Computed values

* monoclinic HfO2 (P21/c), S on O's site next to a vacancy of O, charge -1, spin 1/2, on the O site with 3 Hf at a mean 2.08 Å and the O site with 3 Hf at a mean 2.08 Å, about C1 symmetry, nucleus: Hf with 7 O at 2.05 to 2.24 Å, 3.38 Å from the atom with the most spin: HSE06 hybrid DFT (remark: this charge is never the stable one) net spin on the atom (in its Voronoi cell) 0.015 electrons, net s spin on the atom (in its PAW sphere) 0.001 electrons, net d spin on the atom (in its PAW sphere) 0.015 electrons
* 4H-SiC (P63mc), Ti on Si's site next to interstitial O, 4H polytype, charge -1, spin 1/2, on the quasi-cubic site of Si, about Cs symmetry, nucleus: Si with 4 C at 1.87 to 1.89 Å, 5.21 Å from the atom with the most spin: r2SCAN on HSE06 geometries (remark: this charge is never the stable one; sensitive to the k-mesh) net spin on the atom (in its Voronoi cell) 0.008 electrons